First-principles data

Compound & Symmetry & Case & Theory & Result \\
\hline
HfGeTe & P4/nmm, #129 & - & DFT (r2SCAN) & computed bandgap 0.0 eV \\
(311)-oriented Mn3Pt surface & Pm-3m, #221 & 6.5 Å thick film & DFT (r2SCAN) & N(E) within ~0.2 eV of E_F 0.559 states/eV per atom; spin polarization around the Fermi energy -35.22 %; maximum spin magnetic moment on a single atom 4.373 μ_B \\
ordered Ta0.5Nb1.5C & Pmn21, #31 & neutral Nb vacancy (site 1 of 3), 24-atom simulation cell & DFT (r2SCAN) & N(E) within ~0.4 eV of E_F 0.472 states/eV per atom \\
Ni3Sb2As2 & P21/c & - & HISS & computed bandgap 0.0 eV \\